| compound | symmetry | functional | remark | result |
|---|---|---|---|---|
| Nd<sub>5</sub>SbTe<sub>4</sub> | I4/m, no. 87 | r2SCAN+rVV10 | 4f moments left out | net spin moment 0.0 μB/atom |
| Cr<sub>2</sub>Mn<sub>3</sub>Ga | P4/mmm, no. 123 | OFR2 | - | volumetric mass density 8.40 g cm⁻³; density of states at the Fermi energy 0.52 per eV per atom |